Computed values

| Formula | Symmetry | Functional | Remark | Energy of mixing ΔE<sub>mix</sub> (reference states: Ta<sub>3</sub>Ru and Ta<sub>3</sub>Os, both in space group P4/mmm) [meV/atom] |
|---|---|---|---|---|
| Ta<sub>6</sub>OsRu | P4/mmm | DFT-LDA | doubtful: it includes the strain energy of another functional's geometry | -2.398 |